[rev-vdW-DF2] alpha-cristobalite SiO2 (101) surface carrying 4.9 × 10¹⁴ single silanols/cm², band of the Si-O stretch of OH bonded to Si (the lower in wavenumber of 2 such; one mode per cell) at the reacting site after the step O-H* + Hf(MeCp)2Me(OMe) → O-Hf(MeCp)2(OMe)* + CH4, 1.6 nm² cell (remark: such values missed their lab check in r2SCAN+rVV10; the product may have lower forms): harmonic wavenumber = 909 cm-1